DFT results

amorphous In-Ga-Zn-O (In:Ga:Zn = 1:1:4), Zn atom (bonded to 4 O; 3.83 Å from the defect) at an O vacancy (charge 0; the missing O was bonded to 1 Ga and 3 Zn; nearest metals Zn at 1.5 Å, Ga at 1.6 Å, Zn at 2.2 Å, Zn at 2.6 Å and Zn at 2.8 Å) / LAK on r2SCAN geometries (remark: such values missed their lab check; a learned potential made the glass; includes a lasting rearrangement of the glass) / ⁶⁷Zn NQCC (C_Q) 18.0 MHz
a-Al$_{2}$O$_{3}$ with a surface OH coverage of 7.2 per nm², reaction [C4H12NSi]* + Ru(tmm)(CO)3 → [C4H12NSi]Ru(tmm)(CO)2* + CO (Ru(tmm)(CO)3 = tricarbonyl(trimethylenemethane)ruthenium) at a full inhibitor layer of bis(dimethylamino)dimethylsilane (bound by SiMe2(NMe2)2 + H* → SiC4H12N* + C2H7N; 1.8 per nm²), surface cell area 1.11 nm² / r2SCAN+rVV10 (remark: not checked against measurements; one patch of a glass that a learned potential made; the slab has a lower form) / reaction energy with the products still adsorbed, referenced to the separated reactants 0.96 eV / energy of the separated products relative to the separated reactants 0.96 eV
(0001)-oriented wurtzite Al$_{0.67}$Sc$_{0.33}$N between shorted (110)-oriented tungsten electrodes, bcc tungsten constrained to the film's in-plane cell, ordered alloy 6 cationic layers thick with minority cations along zigzag chains, one domain, sharp interfaces / r2SCAN+rVV10 (remark: not checked against measurements) / principal strain ε$_{min}$ of the electrode constrained to the film lattice (negative if compressive) -4.7 % / maximum in-plane principal strain applied to the electrode to match the film (positive for tension) 3.2 %
the reaction Ta(NH2)I2* → Ta(NH)I2* + H* on N-terminated ε-TaN(10-11) / RPBE//rev-vdW-DF2 (remark: this method puts whole depositions too far uphill) / ΔE of reaction with adsorbates at infinite separation -1.33 eV
N on O's site in amorphous InGaZnO4 (cooled at 3 K/ps), at an O site originally bonded to Ga at 1.85 Å, Zn at 1.96 Å, In at 2.16 Å, In at 2.38 Å, Fermi level at the conduction band minimum, against ½N2 and ½O2 / r²SCAN (remark: a learned potential made the glass; not checked against measurements, and a related check on crystals missed; one site in one model) / formation energy in charge state +1 5.76 eV / formation energy in charge state -1 3.49 eV
gaseous NbOBr2⁺, singlet, cation of: dibromooxoniobium / ωB97X-D3(BJ) / niobium–oxygen distance 1.646 Å / Nb–Br distance (center to ligand) 2.348 Å / Br–Nb–Br angle 110 ° / angle between the Nb–Br and Nb–O bonds 107 °
a Ge vacancy near the interface of SiO2 on relaxed Si0.75Ge0.25(001), 7.9 Å into the Si0.75Ge0.25 from interface 1, at a site bonded to 1 Ge + 3 Si / r²SCAN (remark: one site in one model; not converged with the cell's size; the same calculation in HSE06 missed its lab check) / -1/-2 trap level above the Si$_{0.75}$Ge$_{0.25}$ valence band edge 0.60 eV
gas-phase dissociation GaMe2(OSiMe3) → GaMe(OSiMe3) + CH3 / r2SCAN-D4//ωB97X-D3(BJ) (remark: not checked against measurements) / BDE(0 K) 2.91 eV
OsSi [Pm-3m], randomly placed Os atoms on Si sites, 6.1 per 100 lattice sites, or 12% of the Si sites / r2SCAN on PBEsol geometries (remark: run without spin, though such a defect may be magnetic) / approximate Si share of the projected DOS at the Fermi level 8 % / approximate Os share of the projected DOS at the Fermi level 92 %
O at the coincidence interface of Cu(111) with N-terminated WC-type TaN(0001), one solute atom per 0.66 nm², matched at 4:3 surface cells, rotated by 30°, TaN strained by -0.6% and -0.6% / RPBE (remark: the same calculation in r2SCAN missed its lab check; an idealized interface, with no sites tried inside the TaN; the fracture surfaces are metastable) / change in Griffith work of interfacial separation per solute atom (Rice-Wang, negative if embrittling), solute on the TaN fracture surface -3.59 eV
D019 MoIr$_{3}$, structure optimized with r2SCAN / PBEsol + Boltzmann transport with a constant mean free path (remark: not checked against measurements) / orbital magnetoresistance with the field perpendicular to the current (three-axis average, field × mean free path = 100 T nm) 0.86 % / orbital magnetoresistance with the field perpendicular to the current (three-axis average, field × mean free path = 1000 T nm) 29 % / relative resistivity change from orbital motion in a longitudinal magnetic field, averaged over three axes at Bℓ = 100 T nm 0.20 % / relative resistivity change from orbital motion in a longitudinal magnetic field, averaged over three axes at Bℓ = 1000 T nm 4.6 %
TiSi2 [Fddd], Br migration by the interstitial mechanism, at rest Br takes a site of Si and pushes that atom out, with a the shortest axis and c the longest, in the fastest direction, along [001], under 1 bar of Br2, as if the solution stayed dilute and no compound formed / PBEsol + harmonic transition-state theory on rescaled r2SCAN geometries and vibrations (remark: not checked against measurements; the small cell strains the saddle, raising its energy) / common logarithm of the permeability coefficient in atoms per metre per second at 100 °C -64.7 / common logarithm of the permeability coefficient in atoms per metre per second at 400 °C -28.2 / common logarithm of the permeability coefficient in atoms per metre per second at 800 °C -11.2
[Ge(OH)$_{2}$(H$_{2}$O)] in water, trigonal-pyramidal geometry, singlet state / ωB97M-V/SMD//B3LYP-D4 with no outer waters / HOMO level -9.007 eV / lowest unoccupied MO energy (orbital may be spatially diffuse) 1.053 eV / gas-to-solution transfer energy (continuum solvent model) -88.5 kJ/mol / molecular electric dipole moment 6.39 D
transition state for C$_{6}$H$_{5}$NH$_{2}$ + Si(NH$_{2}$)$_{4}$ → NH$_{3}$ + Si(NH$_{2}$)$_{3}$(NHC$_{6}$H$_{5}$) in the gas phase, singlet path; second reactant: a molecular model of an amino group; surface modeled: silicon nitride / ωB97X-D3(BJ) / imaginary frequency ν‡ (absolute value) 1048 cm^-1 / overall charge on the first reactant's atoms by Hirshfeld (stockholder) partitioning -0.12 e
osmium (Os) [P6$_{3}$/mmc, no. 194], free-standing [10$\bar{1}$0] nanowire (d = 1.16 nm), 36 atoms per period / r²SCAN / broken-bond fraction of the ideal bulk-truncated structure (bulk bonds ≤ 3.21 Å) 22 % / proportion of under-coordinated atoms in the unrelaxed, as-cut geometry 67 %
reaction of WCl$_{5}$ with SiHCl$_{3}$ to form W(SiCl$_{3}$)Cl$_{4}$ and HCl in the gas phase / PW6B95-D3(BJ)//ωB97X-D3(BJ) (ωB97X-V for some structures) (remark: not checked against measurements; strong spin-orbit coupling is left out) / activation enthalpy ΔH‡ at 298 K for the doublet pathway from isolated reactants 121.2 kJ/mol